Computed values

r²SCAN+rVV10 gives the strontium bismuth antimonide Sr10Bi3Sb3 (No. 189) a theoretical energy band gap of 0.00 eV. r²SCAN gives GaSnO(BO3) (No. 62) a theoretical minimum direct energy gap of 3.52 eV and a theoretical band gap with SOC of 3.41 eV. r²SCAN gives Ta12Sn3Sb (Pmmm) an absorption cross section per particle volume (C_abs/V) for a small sphere immersed in water, 400 to 700 nm of 11 μm²/μm³ and an absorption cross section per particle volume (C_abs/V) for a small sphere immersed in water, 700 to 1350 nm of 4.3 μm²/μm³. r²SCAN predicts that Ti2MnFePt2Ga2 (No. 115) has a magnetic moment on the titanium atom of 0.14 Bohr magnetons, a magnetic moment on the manganese atom of 3.65 Bohr magnetons and a magnetic moment on the iron atom of -2.36 Bohr magnetons. r²SCAN predicts that the Mg-Pt-Ga-Al compound MgPt4Ga2Al (No. 166) has a spectral width of the indefinite-permittivity range of 0.00 eV and an average imaginary part of the interband relative permittivity (800–2500 nm) of 39. r²SCAN gives Y5GeAs4 (No. 87) a colour parameter L* of 63, a CIELAB a* of 2, a CIELAB yellow-blue coordinate b* of 0.00 and a CIELAB chroma C* of 2. r²SCAN predicts that Ba3Sr(C2O4)4 (P1) has an average Bader volume of Ba of 24.9 Å³, an average Bader volume of Sr of 17.4 Å³, an average Bader volume of C of 5.3 Å³ and an average Bader volume of O of 17.2 Å³. r²SCAN gives K2TiHF7 (No. 11) a mean atomic volume of 14.5 Å³/atom.